Crystal & Space group & System & Functional & Remark & Result \\
\hline
GaAlNAs & P2221 & +2% biaxial strain in the (010) plane, other dimensions held & DFT (r2SCAN) & doubtful: the average over energy may be far from the value at the Fermi level itself, and can even change the other way & N(E) within ~0.2 eV of EF 0.138 states/eV per atom \\
Ti3Pt3Ge2Si & I-4m2 & - & DFT (PBEsol) & doubtful & static εr 23.7 \\
TiPtPd2 & P4/mmm & - & HSEsol+SOC & - & lowest zone-centre optic mode frequency (negative when imaginary) 126.4 cm^-1 \\
Cd2ZnSe2Te & I-4m2 & - & hybrid DFT (HSE06) & - & V/N 28.9 Å3/atom \\